Calculated properties

Compound; Case; Theory; Electron affinity [eV]
Ag₂AlF₅; (010) slab, thickness ≈ 14 Å, indices referred to the ordered cell, Cl substituted for the outermost F; r2SCAN meta-GGA; 6.0